crystal  space group  functional  ΔE (vs. Fm-3m phase) [meV per atom]
monoclinic zirconium disulfide  P21/c, #14  PBE+D3(BJ)  -222.2